{"compound": "tetragonal Cu2BrCl", "space_group": "P-4m2, #115", "method": "PBE+SOC", "remark": "doubtful: it includes the strain energy of another functional's geometry", "energy of mixing from CuBr and CuCl in the F-43m structure [meV/atom]": 3.228}